Computed values

Crystal; Space group; System; Method; Result
BeCdSe2; Cm; at 1 GPa; r²SCAN; "lattice parameter a 12.99 Å; b lattice parameter 3.890 Å; c 7.032 Å; theoretical density 5.279 g/cm^3; mean NN distance 2.331 Å; distance from cadmium to the closest atom in its first coordination shell 2.614 Å"
B₂AsSb; R3m; -; r²SCAN; "lattice parameter a 3.558 Å; c 17.46 Å; theoretical density 5.681 g/cm^3; mean NN distance 2.121 Å; distance from arsenic to the closest atom in its first coordination shell 2.059 Å; longest As–X distance (X = first-shell neighbor) 2.158 Å"
Pb₃SnS₂Se₂; Cmmm; at 4 GPa; r²SCAN; "lattice parameter a 8.358 Å; b lattice parameter 11.84 Å; c 4.175 Å; theoretical density 7.739 g/cm^3; mean NN distance 2.936 Å; distance from lead to the closest atom in its first coordination shell 2.954 Å"
NbFe2In; Fm-3m; -; HSE; "lattice parameter a 6.068 Å; theoretical density 9.494 g/cm^3; mean NN distance 2.628 Å; distance from niobium to the closest atom in its first coordination shell 2.628 Å; longest Nb–X distance (X = first-shell neighbor) 2.628 Å"